| formula | space group | method | remark | ΔEf [eV per atom] |
|---|---|---|---|---|
| Mg-Ti-Co compound MgTi3Co4 | R-3m | DFT (r2SCAN) | doubtful | -0.32 |